Simulation summary

Formula  System  Functional  Remark  Shortest bond length between an Ti atom of the adsorbate and an O atom of the surface [Å]  Shortest bond length between an O atom of the adsorbate and an Ti atom of the surface [Å]  Maximum change in Ti–O bond length upon adsorption [Å]  Maximum change in C–O bond length upon adsorption [Å]
Ti(OiPr)4 adsorbed on bare rutile TiO2(110)  coverage 0.65 per nm², intact  r2SCAN+rVV10  at best metastable, as a reacted form is lower in r2SCAN+rVV10  2.64  2.13  0.107  0.044